r2SCAN meta-GGA predicts that a (110) slab of orthorhombic Ba3O (Cmme) (9.0-Å-thick slab) has a surface energy of 0.35 J/m2.
GGA-PBEsol gives tetragonal TbScGe (I4/mmm) (remark: doubtful) a density of states within about 0.2 eV of the Fermi level of 3.344 states/eV per atom.
rVV10 gives a nanosheet of rhombohedral HfZrVS6 (R3) (layer count 1) a magnetic moment of 0.11 μB/atom.
HSE06 hybrid DFT gives monoclinic nickel dichloride (P21/c) a calculated band gap of 2.69 eV. Measurements on NiCl2 (phase not stated) find a band gap of 4.7 eV (charge-transfer gap).
r2SCAN meta-GGA predicts that trigonal La3Rh9B2Sb (P-3m1) has a density of states within about 0.4 eV of the Fermi level of 0.648 states/eV per atom.
HSE06 hybrid DFT gives a (10-10) slab of hexagonal ScCuGe (P-62m) (5.6-Å-thick slab) (remark: doubtful: it includes the strain energy of another functional's geometry) a surface energy of 1.81 J/m2.
MACE-MPA-0 (machine-learned potential) predicts that a neutral Sc monovacancy (site 3 of 3) in monoclinic Sc5Se8 (C2/m) (Se-rich environment, 26 atoms per supercell) (remark: doubtful: the cell, or its vacuum, may be too small for this result) has a formation energy of 2.53 eV.
GGA-PBEsol predicts that a Zn dopant on an Ir site (site 2 of 3) in tetragonal Ir3Co4Pt (P4mm) (Zn doping level: 8.33%) has a density of states within about 0.4 eV of the Fermi level of 1.250 states/eV per atom, a spin polarisation near the Fermi level of -19.48 %, a net spin moment of the cell of 22.75 μB and a largest spin moment on one atom of 1.761 μB.
r2SCAN meta-GGA gives monoclinic Mg15Rh3CuHg2 (C2/m) a volume of 19.7 Å³/atom.
DD-RSH-CAM gives a neutral Ti-on-Pt antisite defect in tetragonal Ti4Pt4GeSi3 (I-42m) (cell size N_atoms = 24) a calculated gap between filled and empty levels of 0.059 eV, a net spin moment of the cell of 4 μB and a largest spin moment on one atom of 1.178 μB.
HSE06 hybrid DFT gives a neutral O self-interstitial in monoclinic Sr2ScTiO6 (C2/m) (cell size N_atoms = 30) a density of states within about 0.4 eV of the Fermi level of 0.191 states/eV per atom, a spin polarisation near the Fermi level of -59.53 %, a net spin moment of the cell of 1 μB and a largest spin moment on one atom of 0.123 μB.
N12 predicts that a nanosheet of rhombohedral zirconium(IV) sulfide (R-3m) (number of layers: 3) has a calculated smallest direct gap of 1.743 eV.
r2SCAN meta-GGA predicts that a Pt dopant on a vanadium site in L12 VIr3 (sublattice concentration 1/8) has a lattice constant a of 3.817 Å, a mean distance from the doped site to its 12 nearest neighbours of 2.734 Å and a change in volume per atom of 0.603 %.
HSE06 hybrid DFT predicts that the (001) surface of Sr2Pt2Al3 (C2/m) (19.4 Å film) has a work function of 3.22 eV.
DFT-LDA predicts that a nanosheet of trigonal SbSe2 (P-3m1) (number of layers: 5) has a work function of 5.46 eV.
r2SCAN+D3(BJ) predicts that monoclinic Sn2Mo2S5Se3 (Cm) has a formation energy of -0.51 eV/atom.
PET-OMAD-S (machine-learned potential) predicts that Zr substituting for Sc (8-fold site) in Sc3PtNi2 (P4/mmm) (1 in 12) has a substitution energy of 0.17 eV.
GGA-PBEsol gives a Zn dopant on a Ga site in monoclinic Sr3Ga2As4 (C2/m) (sublattice concentration 1/6) a substitution energy of 0.19 eV.
r2SCAN meta-GGA gives Ti4C3S (P63/mmc) a density of states within about 0.4 eV of the Fermi level of 0.273 states/eV per atom.
rev-vdW-DF2 gives a (10-10) slab of trigonal tin ditelluride (P-3m1) (11.1-Å-thick slab) a density of states within about 0.2 eV of the Fermi level of 0.844 states/eV per atom.
r2SCAN meta-GGA predicts that the (100) surface of Na2LiPSe4 (I-4) (10.7 Å film) has an electron affinity of 3.78 eV.
GGA-PBEsol predicts that Au3In4Sb2 (Immm) has a shear modulus (Hill average) of 13.94 GPa, a Young's modulus (Hill average) of 39.41 GPa, a Poisson's ratio (Hill average) of 0.413, a longitudinal speed of sound in a polycrystal of 3.088 km/s, a transverse speed of sound in a polycrystal of 1.188 km/s and an elastic Debye temperature of 138.8 K.
r2SCAN+rVV10 gives a nanosheet of monoclinic Ge4SSe2Te (Pm) (number of layers: 2) (remark: doubtful) an electron affinity of 3.54 eV.
GGA-PBEsol predicts that a neutral Y monovacancy in trigonal Sr2YS3 (P-3m1) (relative to the pure elements, supercell of 24 atoms) has a formation energy of 2.49 eV.